Calculated properties

r2SCAN+rVV10 predicts that Ge$_{23}$As$_{18}$Te$_{18}$Se$_{41}$ glass (remark: a learned potential made the glass) has a phonon heat capacity C$_{v}$(500 K) in the harmonic approximation of 0.286 J g⁻¹ K⁻¹ and a phonon heat capacity C$_{v}$(600 K) in the harmonic approximation of 0.288 J g⁻¹ K⁻¹.

r2SCAN+rVV10 gives 51.9ZrO$_{2}$·32HfO$_{2}$·10.5Y$_{2}$O$_{3}$·5.5TiO$_{2}$ glass (remark: a learned potential made the glass) a phonon heat capacity C$_{v}$(100 K) in the harmonic approximation of 0.152 J g⁻¹ K⁻¹, a phonon heat capacity C$_{v}$(150 K) in the harmonic approximation of 0.235 J g⁻¹ K⁻¹, a phonon heat capacity C$_{v}$(200 K) in the harmonic approximation of 0.301 J g⁻¹ K⁻¹, a phonon heat capacity C$_{v}$(250 K) in the harmonic approximation of 0.349 J g⁻¹ K⁻¹, a phonon heat capacity C$_{v}$(300 K) in the harmonic approximation of 0.383 J g⁻¹ K⁻¹ and a phonon heat capacity C$_{v}$(400 K) in the harmonic approximation of 0.426 J g⁻¹ K⁻¹.

r2SCAN predicts that W$_{67}$Ni$_{33}$ glass (remark: a learned potential made the glass; some cells are partly ordered) has a phonon heat capacity C$_{v}$(100 K) in the harmonic approximation of 0.116 J g⁻¹ K⁻¹, a phonon heat capacity C$_{v}$(150 K) in the harmonic approximation of 0.143 J g⁻¹ K⁻¹, a phonon heat capacity C$_{v}$(200 K) in the harmonic approximation of 0.155 J g⁻¹ K⁻¹, a phonon heat capacity C$_{v}$(250 K) in the harmonic approximation of 0.162 J g⁻¹ K⁻¹, a phonon heat capacity C$_{v}$(300 K) in the harmonic approximation of 0.166 J g⁻¹ K⁻¹ and a phonon heat capacity C$_{v}$(400 K) in the harmonic approximation of 0.170 J g⁻¹ K⁻¹.

r2SCAN gives amorphous Mo72Ni16Nb12 (remark: a learned potential made the glass; some cells are partly ordered) a phonon heat capacity C$_{v}$(500 K) in the harmonic approximation of 0.272 J g⁻¹ K⁻¹ and a phonon heat capacity C$_{v}$(600 K) in the harmonic approximation of 0.274 J g⁻¹ K⁻¹.

r2SCAN+rVV10 predicts that (ZnO)$_{0.53}$(SnO$_{2}$)$_{0.47}$ glass (remark: a learned potential made the glass) has a phonon heat capacity C$_{v}$(100 K) in the harmonic approximation of 0.187 J g⁻¹ K⁻¹, a phonon heat capacity C$_{v}$(150 K) in the harmonic approximation of 0.272 J g⁻¹ K⁻¹, a phonon heat capacity C$_{v}$(200 K) in the harmonic approximation of 0.337 J g⁻¹ K⁻¹, a phonon heat capacity C$_{v}$(250 K) in the harmonic approximation of 0.386 J g⁻¹ K⁻¹, a phonon heat capacity C$_{v}$(300 K) in the harmonic approximation of 0.420 J g⁻¹ K⁻¹ and a phonon heat capacity C$_{v}$(400 K) in the harmonic approximation of 0.464 J g⁻¹ K⁻¹.

r2SCAN predicts that Fe$_{57}$W$_{13}$Co$_{10}$B$_{20}$ glass (remark: a learned potential made the glass) has a phonon heat capacity C$_{v}$(500 K) in the harmonic approximation of 0.369 J g⁻¹ K⁻¹ and a phonon heat capacity C$_{v}$(600 K) in the harmonic approximation of 0.376 J g⁻¹ K⁻¹.

r2SCAN+rVV10 gives 58.4Al$_{2}$O$_{3}$·18.6Ta$_{2}$O$_{5}$·23HfO$_{2}$ glass (remark: a learned potential made the glass) a phonon heat capacity C$_{v}$(100 K) in the harmonic approximation of 0.147 J g⁻¹ K⁻¹, a phonon heat capacity C$_{v}$(150 K) in the harmonic approximation of 0.242 J g⁻¹ K⁻¹, a phonon heat capacity C$_{v}$(200 K) in the harmonic approximation of 0.323 J g⁻¹ K⁻¹, a phonon heat capacity C$_{v}$(250 K) in the harmonic approximation of 0.388 J g⁻¹ K⁻¹, a phonon heat capacity C$_{v}$(300 K) in the harmonic approximation of 0.439 J g⁻¹ K⁻¹ and a phonon heat capacity C$_{v}$(400 K) in the harmonic approximation of 0.507 J g⁻¹ K⁻¹.

r2SCAN+rVV10 predicts that amorphous Hf85Lu9Sr6 oxynitride with 50% N (remark: a learned potential made the glass) has a phonon heat capacity C$_{v}$(100 K) in the harmonic approximation of 0.112 J g⁻¹ K⁻¹, a phonon heat capacity C$_{v}$(150 K) in the harmonic approximation of 0.159 J g⁻¹ K⁻¹, a phonon heat capacity C$_{v}$(200 K) in the harmonic approximation of 0.197 J g⁻¹ K⁻¹, a phonon heat capacity C$_{v}$(250 K) in the harmonic approximation of 0.225 J g⁻¹ K⁻¹, a phonon heat capacity C$_{v}$(300 K) in the harmonic approximation of 0.246 J g⁻¹ K⁻¹ and a phonon heat capacity C$_{v}$(400 K) in the harmonic approximation of 0.272 J g⁻¹ K⁻¹.

r2SCAN+rVV10 gives amorphous Y49Hf28Ta23 oxide (remark: a learned potential made the glass) a phonon heat capacity C$_{v}$(500 K) in the harmonic approximation of 0.390 J g⁻¹ K⁻¹ and a phonon heat capacity C$_{v}$(600 K) in the harmonic approximation of 0.402 J g⁻¹ K⁻¹.

r2SCAN+rVV10 predicts that Si$_{46}$C$_{47}$H$_{7}$ glass (at.%, 2.672 g/cc) (remark: a learned potential made the glass) has a phonon heat capacity C$_{v}$(500 K) in the harmonic approximation of 1.04 J g⁻¹ K⁻¹ and a phonon heat capacity C$_{v}$(600 K) in the harmonic approximation of 1.11 J g⁻¹ K⁻¹.

r2SCAN+rVV10 predicts that Si$_{18}$B$_{18}$C$_{64}$ glass (2.051 g/cc) (remark: a learned potential made the glass) has a phonon heat capacity C$_{v}$(500 K) in the harmonic approximation of 1.21 J g⁻¹ K⁻¹ and a phonon heat capacity C$_{v}$(600 K) in the harmonic approximation of 1.32 J g⁻¹ K⁻¹.

r2SCAN+rVV10 predicts that amorphous In20Ge10As6Se64 (remark: a learned potential made the glass) has a phonon heat capacity C$_{v}$(100 K) in the harmonic approximation of 0.208 J g⁻¹ K⁻¹, a phonon heat capacity C$_{v}$(150 K) in the harmonic approximation of 0.246 J g⁻¹ K⁻¹, a phonon heat capacity C$_{v}$(200 K) in the harmonic approximation of 0.264 J g⁻¹ K⁻¹, a phonon heat capacity C$_{v}$(250 K) in the harmonic approximation of 0.274 J g⁻¹ K⁻¹, a phonon heat capacity C$_{v}$(300 K) in the harmonic approximation of 0.279 J g⁻¹ K⁻¹ and a phonon heat capacity C$_{v}$(400 K) in the harmonic approximation of 0.285 J g⁻¹ K⁻¹.

r2SCAN+rVV10 predicts that amorphous Al55Ge40Si5 oxide (remark: a learned potential made the glass) has a phonon heat capacity C$_{v}$(500 K) in the harmonic approximation of 0.783 J g⁻¹ K⁻¹ and a phonon heat capacity C$_{v}$(600 K) in the harmonic approximation of 0.822 J g⁻¹ K⁻¹.

r2SCAN gives Fe$_{59}$Nb$_{14}$B$_{27}$ glass (remark: a learned potential made the glass) a phonon heat capacity C$_{v}$(100 K) in the harmonic approximation of 0.214 J g⁻¹ K⁻¹, a phonon heat capacity C$_{v}$(150 K) in the harmonic approximation of 0.306 J g⁻¹ K⁻¹, a phonon heat capacity C$_{v}$(200 K) in the harmonic approximation of 0.364 J g⁻¹ K⁻¹, a phonon heat capacity C$_{v}$(250 K) in the harmonic approximation of 0.402 J g⁻¹ K⁻¹, a phonon heat capacity C$_{v}$(300 K) in the harmonic approximation of 0.427 J g⁻¹ K⁻¹ and a phonon heat capacity C$_{v}$(400 K) in the harmonic approximation of 0.457 J g⁻¹ K⁻¹.

r2SCAN+rVV10 predicts that Si$_{31}$C$_{51}$N$_{18}$ glass (2.903 g/cc) (remark: a learned potential made the glass) has a phonon heat capacity C$_{v}$(500 K) in the harmonic approximation of 1.05 J g⁻¹ K⁻¹ and a phonon heat capacity C$_{v}$(600 K) in the harmonic approximation of 1.14 J g⁻¹ K⁻¹.

r2SCAN+rVV10 gives amorphous Si76N24 at 2.463 g/cm³ (remark: a learned potential made the glass) a phonon heat capacity C$_{v}$(100 K) in the harmonic approximation of 0.249 J g⁻¹ K⁻¹, a phonon heat capacity C$_{v}$(150 K) in the harmonic approximation of 0.414 J g⁻¹ K⁻¹, a phonon heat capacity C$_{v}$(200 K) in the harmonic approximation of 0.545 J g⁻¹ K⁻¹, a phonon heat capacity C$_{v}$(250 K) in the harmonic approximation of 0.644 J g⁻¹ K⁻¹, a phonon heat capacity C$_{v}$(300 K) in the harmonic approximation of 0.718 J g⁻¹ K⁻¹ and a phonon heat capacity C$_{v}$(400 K) in the harmonic approximation of 0.816 J g⁻¹ K⁻¹.

r2SCAN+rVV10 gives 66.7Al$_{2}$O$_{3}$·13.5Y$_{2}$O$_{3}$·19.8TiO$_{2}$ glass (remark: a learned potential made the glass) a phonon heat capacity C$_{v}$(500 K) in the harmonic approximation of 0.851 J g⁻¹ K⁻¹ and a phonon heat capacity C$_{v}$(600 K) in the harmonic approximation of 0.892 J g⁻¹ K⁻¹.

r2SCAN+rVV10 gives Si$_{9}$C$_{85}$N$_{6}$ glass (3.176 g/cc) (remark: a learned potential made the glass; the glass is under strong stress) a phonon heat capacity C$_{v}$(100 K) in the harmonic approximation of 0.0814 J g⁻¹ K⁻¹, a phonon heat capacity C$_{v}$(150 K) in the harmonic approximation of 0.206 J g⁻¹ K⁻¹, a phonon heat capacity C$_{v}$(200 K) in the harmonic approximation of 0.357 J g⁻¹ K⁻¹, a phonon heat capacity C$_{v}$(250 K) in the harmonic approximation of 0.516 J g⁻¹ K⁻¹, a phonon heat capacity C$_{v}$(300 K) in the harmonic approximation of 0.670 J g⁻¹ K⁻¹ and a phonon heat capacity C$_{v}$(400 K) in the harmonic approximation of 0.939 J g⁻¹ K⁻¹.

r2SCAN+rVV10 gives Ge$_{5}$Sb$_{26}$Te$_{69}$ glass (remark: a learned potential made the glass) a phonon heat capacity C$_{v}$(500 K) in the harmonic approximation of 0.201 J g⁻¹ K⁻¹ and a phonon heat capacity C$_{v}$(600 K) in the harmonic approximation of 0.201 J g⁻¹ K⁻¹.

r2SCAN+rVV10 predicts that amorphous Sb21As10Se69 (remark: a learned potential made the glass) has a phonon heat capacity C$_{v}$(100 K) in the harmonic approximation of 0.213 J g⁻¹ K⁻¹, a phonon heat capacity C$_{v}$(150 K) in the harmonic approximation of 0.246 J g⁻¹ K⁻¹, a phonon heat capacity C$_{v}$(200 K) in the harmonic approximation of 0.261 J g⁻¹ K⁻¹, a phonon heat capacity C$_{v}$(250 K) in the harmonic approximation of 0.269 J g⁻¹ K⁻¹, a phonon heat capacity C$_{v}$(300 K) in the harmonic approximation of 0.274 J g⁻¹ K⁻¹ and a phonon heat capacity C$_{v}$(400 K) in the harmonic approximation of 0.278 J g⁻¹ K⁻¹.

r2SCAN predicts that Zr$_{41}$Be$_{23}$Ti$_{14}$Cu$_{12}$Ni$_{10}$ glass (remark: a learned potential made the glass) has a phonon heat capacity C$_{v}$(100 K) in the harmonic approximation of 0.229 J g⁻¹ K⁻¹, a phonon heat capacity C$_{v}$(150 K) in the harmonic approximation of 0.296 J g⁻¹ K⁻¹, a phonon heat capacity C$_{v}$(200 K) in the harmonic approximation of 0.334 J g⁻¹ K⁻¹, a phonon heat capacity C$_{v}$(250 K) in the harmonic approximation of 0.358 J g⁻¹ K⁻¹, a phonon heat capacity C$_{v}$(300 K) in the harmonic approximation of 0.373 J g⁻¹ K⁻¹ and a phonon heat capacity C$_{v}$(400 K) in the harmonic approximation of 0.391 J g⁻¹ K⁻¹.

r2SCAN+rVV10 gives amorphous LiTaO3 (remark: a learned potential made the glass) a phonon heat capacity C$_{v}$(500 K) in the harmonic approximation of 0.466 J g⁻¹ K⁻¹ and a phonon heat capacity C$_{v}$(600 K) in the harmonic approximation of 0.483 J g⁻¹ K⁻¹.

r2SCAN+rVV10 predicts that amorphous Si55Al27B11Ti7 oxide (remark: a learned potential made the glass; the cells have voids) has a phonon heat capacity C$_{v}$(100 K) in the harmonic approximation of 0.265 J g⁻¹ K⁻¹, a phonon heat capacity C$_{v}$(150 K) in the harmonic approximation of 0.420 J g⁻¹ K⁻¹, a phonon heat capacity C$_{v}$(200 K) in the harmonic approximation of 0.551 J g⁻¹ K⁻¹, a phonon heat capacity C$_{v}$(250 K) in the harmonic approximation of 0.662 J g⁻¹ K⁻¹, a phonon heat capacity C$_{v}$(300 K) in the harmonic approximation of 0.754 J g⁻¹ K⁻¹ and a phonon heat capacity C$_{v}$(400 K) in the harmonic approximation of 0.892 J g⁻¹ K⁻¹.

r2SCAN predicts that amorphous Zr47Cu31Al13Ni9 (remark: a learned potential made the glass) has a phonon heat capacity C$_{v}$(500 K) in the harmonic approximation of 0.342 J g⁻¹ K⁻¹ and a phonon heat capacity C$_{v}$(600 K) in the harmonic approximation of 0.344 J g⁻¹ K⁻¹.

r2SCAN+rVV10 predicts that 71SnO$_{2}$·16WO$_{3}$·13ZnO glass (remark: a learned potential made the glass) has a phonon heat capacity C$_{v}$(500 K) in the harmonic approximation of 0.433 J g⁻¹ K⁻¹ and a phonon heat capacity C$_{v}$(600 K) in the harmonic approximation of 0.448 J g⁻¹ K⁻¹.

r2SCAN+rVV10 gives As$_{50}$Sb$_{14}$Se$_{36}$ glass (remark: a learned potential made the glass) a phonon heat capacity C$_{v}$(500 K) in the harmonic approximation of 0.296 J g⁻¹ K⁻¹ and a phonon heat capacity C$_{v}$(600 K) in the harmonic approximation of 0.297 J g⁻¹ K⁻¹.

r2SCAN+rVV10 gives Ge$_{12}$Te$_{88}$ glass (remark: a learned potential made the glass) a phonon heat capacity C$_{v}$(500 K) in the harmonic approximation of 0.204 J g⁻¹ K⁻¹ and a phonon heat capacity C$_{v}$(600 K) in the harmonic approximation of 0.205 J g⁻¹ K⁻¹.

r2SCAN predicts that Fe$_{65}$Al$_{20}$B$_{15}$ glass (remark: a learned potential made the glass) has a phonon heat capacity C$_{v}$(100 K) in the harmonic approximation of 0.242 J g⁻¹ K⁻¹, a phonon heat capacity C$_{v}$(150 K) in the harmonic approximation of 0.355 J g⁻¹ K⁻¹, a phonon heat capacity C$_{v}$(200 K) in the harmonic approximation of 0.425 J g⁻¹ K⁻¹, a phonon heat capacity C$_{v}$(250 K) in the harmonic approximation of 0.468 J g⁻¹ K⁻¹, a phonon heat capacity C$_{v}$(300 K) in the harmonic approximation of 0.496 J g⁻¹ K⁻¹ and a phonon heat capacity C$_{v}$(400 K) in the harmonic approximation of 0.528 J g⁻¹ K⁻¹.

r2SCAN+rVV10 predicts that 62.2SiO$_{2}$·26.7GeO$_{2}$·11.1Al$_{2}$O$_{3}$ glass (remark: a learned potential made the glass) has a phonon heat capacity C$_{v}$(100 K) in the harmonic approximation of 0.252 J g⁻¹ K⁻¹, a phonon heat capacity C$_{v}$(150 K) in the harmonic approximation of 0.386 J g⁻¹ K⁻¹, a phonon heat capacity C$_{v}$(200 K) in the harmonic approximation of 0.496 J g⁻¹ K⁻¹, a phonon heat capacity C$_{v}$(250 K) in the harmonic approximation of 0.587 J g⁻¹ K⁻¹, a phonon heat capacity C$_{v}$(300 K) in the harmonic approximation of 0.662 J g⁻¹ K⁻¹ and a phonon heat capacity C$_{v}$(400 K) in the harmonic approximation of 0.774 J g⁻¹ K⁻¹.

r2SCAN+rVV10 predicts that Si$_{0.57}$Ba$_{0.33}$Al$_{0.1}$O$_{1.26}$N$_{0.24}$ glass (remark: a learned potential made the glass) has a phonon heat capacity C$_{v}$(100 K) in the harmonic approximation of 0.207 J g⁻¹ K⁻¹, a phonon heat capacity C$_{v}$(150 K) in the harmonic approximation of 0.296 J g⁻¹ K⁻¹, a phonon heat capacity C$_{v}$(200 K) in the harmonic approximation of 0.367 J g⁻¹ K⁻¹, a phonon heat capacity C$_{v}$(250 K) in the harmonic approximation of 0.426 J g⁻¹ K⁻¹, a phonon heat capacity C$_{v}$(300 K) in the harmonic approximation of 0.474 J g⁻¹ K⁻¹ and a phonon heat capacity C$_{v}$(400 K) in the harmonic approximation of 0.545 J g⁻¹ K⁻¹.

r2SCAN+rVV10 gives 57.5Al$_{2}$O$_{3}$·25.2SiO$_{2}$·17.3TiO$_{2}$ glass (remark: a learned potential made the glass) a phonon heat capacity C$_{v}$(100 K) in the harmonic approximation of 0.233 J g⁻¹ K⁻¹, a phonon heat capacity C$_{v}$(150 K) in the harmonic approximation of 0.400 J g⁻¹ K⁻¹, a phonon heat capacity C$_{v}$(200 K) in the harmonic approximation of 0.544 J g⁻¹ K⁻¹, a phonon heat capacity C$_{v}$(250 K) in the harmonic approximation of 0.664 J g⁻¹ K⁻¹, a phonon heat capacity C$_{v}$(300 K) in the harmonic approximation of 0.759 J g⁻¹ K⁻¹ and a phonon heat capacity C$_{v}$(400 K) in the harmonic approximation of 0.893 J g⁻¹ K⁻¹.

r2SCAN predicts that Fe$_{80.2}$Si$_{8.6}$B$_{11.2}$ glass (remark: a learned potential made the glass) has a phonon heat capacity C$_{v}$(100 K) in the harmonic approximation of 0.241 J g⁻¹ K⁻¹, a phonon heat capacity C$_{v}$(150 K) in the harmonic approximation of 0.337 J g⁻¹ K⁻¹, a phonon heat capacity C$_{v}$(200 K) in the harmonic approximation of 0.394 J g⁻¹ K⁻¹, a phonon heat capacity C$_{v}$(250 K) in the harmonic approximation of 0.429 J g⁻¹ K⁻¹, a phonon heat capacity C$_{v}$(300 K) in the harmonic approximation of 0.451 J g⁻¹ K⁻¹ and a phonon heat capacity C$_{v}$(400 K) in the harmonic approximation of 0.477 J g⁻¹ K⁻¹.